DFT results

| Crystal | Symmetry | Functional | K0 [GPa] |
|---|---|---|---|
| cubic LiAu3 intermetallic | Pm-3m | DFT (r2SCAN) | 114 |
| Ti4Sn2O9 | C2 | DFT (r2SCAN) | 36 |
| Cu24PbGe7 | Imm2 | DFT (r2SCAN) | 137 |
| trigonal Cs2LiY3Se6 (cesium lithium yttrium selenide) | P321 | r2SCAN+rVV10 | 27 |
| orthorhombic TaW3 intermetallic | Cmcm | DFT (r2SCAN) | 291 |
| hexagonal Ga2Al7As9 (gallium aluminum arsenide) | P63cm | r2SCAN+rVV10 | 77 |
| monoclinic LuSiBO5 | P21/c | DFT (r2SCAN) | 163 |
| hexagonal RbLa2Te3 (rubidium lanthanum telluride) | P63/mmc | r2SCAN+rVV10 | 35 |